Computed values

Within DFT-r2SCAN, the (11-20) surface of TiW2CN2 [P-6m2] (8.6 Å film) is found to have a γ_surf of 3.50 J m-2. Within DFT (LDA), the point defect Se_{Zr}^× (next to 6 Se) in Zr3S2Se4 [P-3m1] (36-atom cell, chemical potentials of the pure elements) (remark: doubtful: it includes the strain energy of another functional's geometry) is found to have a defect formation energy of 4.93 eV.